Computed values

rhombohedral CaGa2O(BO3)2 in R32 by r2SCAN shifted to the HSE06 gap → onset of direct absorption at 1 per μm 5.85 eV, computed onset above band gap 0.09 eV, onset of direct absorption at 10 per μm 7.32 eV, direct absorption at 589 nm 0.00 per μm, efficiency of an ideal solar cell 0.5 μm thick by direct absorption 0.0 %
orthorhombic K5HCl4 in Immm by r2SCAN+rVV10 shifted to the HSE06 gap → onset of direct absorption at 1 per μm 5.32 eV, computed onset above band gap 0.49 eV, onset of direct absorption at 10 per μm 5.49 eV, direct absorption at 589 nm 0.00 per μm, efficiency of an ideal solar cell 0.5 μm thick by direct absorption 0.0 %
monoclinic Na2Cu(SO4)2·6H2O in P21/c by r2SCAN shifted to the HSE06 gap → onset of direct absorption at 1 per μm 5.95 eV, computed onset above band gap 1.23 eV, onset of direct absorption at 10 per μm 7.60 eV, direct absorption at 589 nm 0.00 per μm, efficiency of an ideal solar cell 0.5 μm thick by direct absorption 0.0 %
trigonal Fr2Pb2Ge2O7 in P-3m1 by r2SCAN shifted to the HSE06 gap → onset of direct absorption at 1 per μm 4.52 eV, computed onset above band gap 0.10 eV, onset of direct absorption at 10 per μm 4.61 eV, direct absorption at 589 nm 0.00 per μm, efficiency of an ideal solar cell 0.5 μm thick by direct absorption 0.0 %
C14H10ClNO2 in Cc by r2SCAN+rVV10 shifted to the HSE06 gap → onset of direct absorption at 1 per μm 3.88 eV, computed onset above band gap 0.04 eV, onset of direct absorption at 10 per μm 4.82 eV, direct absorption at 589 nm 0.00 per μm, efficiency of an ideal solar cell 0.5 μm thick by direct absorption 0.1 %
In2NpO6 in P42/mnm by r2SCAN shifted to the HSE06 gap → onset of direct absorption at 1 per μm 3.79 eV, computed onset above band gap 0.42 eV, onset of direct absorption at 10 per μm 4.28 eV, direct absorption at 589 nm 0.00 per μm, efficiency of an ideal solar cell 0.5 μm thick by direct absorption 0.4 %
monoclinic FeHP2O7 in P21/c by r2SCAN+U shifted to the HSE06 gap → onset of direct absorption at 1 per μm 4.05 eV, computed onset above band gap 0.08 eV, onset of direct absorption at 10 per μm 4.24 eV, direct absorption at 589 nm 0.00 per μm, efficiency of an ideal solar cell 0.5 μm thick by direct absorption 0.0 %
monoclinic Rb3Pu(PO4)2 in C2/m by r2SCAN shifted to the HSE06 gap → onset of direct absorption at 1 per μm 4.16 eV, computed onset above band gap 0.30 eV, onset of direct absorption at 10 per μm 6.40 eV, direct absorption at 589 nm 0.00 per μm, efficiency of an ideal solar cell 0.5 μm thick by direct absorption 0.0 %
TlNiCl3 in P63/mmc by r2SCAN+U shifted to the HSE06 gap → onset of direct absorption at 1 per μm 4.32 eV, computed onset above band gap 0.13 eV, onset of direct absorption at 10 per μm 4.51 eV, direct absorption at 589 nm 0.00 per μm, efficiency of an ideal solar cell 0.5 μm thick by direct absorption 0.0 %
tetragonal Be(H2PO2)2 in P41212 by r2SCAN+rVV10 shifted to the HSE06 gap → onset of direct absorption at 1 per μm 7.65 eV, computed onset above band gap 0.13 eV, onset of direct absorption at 10 per μm 8.20 eV, direct absorption at 589 nm 0.00 per μm, efficiency of an ideal solar cell 0.5 μm thick by direct absorption 0.0 %
monoclinic Na2Mg2WO6 in C2/m by r2SCAN shifted to the HSE06 gap → onset of direct absorption at 1 per μm 4.99 eV, computed onset above band gap 0.20 eV, onset of direct absorption at 10 per μm 5.21 eV, direct absorption at 589 nm 0.00 per μm, efficiency of an ideal solar cell 0.5 μm thick by direct absorption 0.0 %
LiH4IO6·H2O in P-1 by r2SCAN+rVV10 shifted to the HSE06 gap → onset of direct absorption at 1 per μm 5.24 eV, computed onset above band gap 0.54 eV, onset of direct absorption at 10 per μm 5.83 eV, direct absorption at 589 nm 0.00 per μm, efficiency of an ideal solar cell 0.5 μm thick by direct absorption 0.0 %
monoclinic (H3O)2UF6 in C2/m by r2SCAN+rVV10 shifted to the HSE06 gap → onset of direct absorption at 1 per μm 6.28 eV, computed onset above band gap 2.58 eV, onset of direct absorption at 10 per μm 7.09 eV, direct absorption at 589 nm 0.00 per μm, efficiency of an ideal solar cell 0.5 μm thick by direct absorption 0.0 %
trigonal Ba2(OH)2ICl in P3m1 by r2SCAN shifted to the HSE06 gap → onset of direct absorption at 1 per μm 5.56 eV, computed onset above band gap 0.86 eV, onset of direct absorption at 10 per μm 5.71 eV, direct absorption at 589 nm 0.00 per μm, efficiency of an ideal solar cell 0.5 μm thick by direct absorption 0.0 %
C6H7CdI2NO in P-1 by r2SCAN+rVV10 shifted to the HSE06 gap → onset of direct absorption at 1 per μm 3.80 eV, computed onset above band gap 0.15 eV, onset of direct absorption at 10 per μm 4.31 eV, direct absorption at 589 nm 0.00 per μm, efficiency of an ideal solar cell 0.5 μm thick by direct absorption 0.4 %
triclinic C8H16N6O6S2 in P-1 by r2SCAN+rVV10 shifted to the HSE06 gap → onset of direct absorption at 1 per μm 5.35 eV, computed onset above band gap 0.02 eV, onset of direct absorption at 10 per μm 5.35 eV, direct absorption at 589 nm 0.00 per μm, efficiency of an ideal solar cell 0.5 μm thick by direct absorption 0.0 %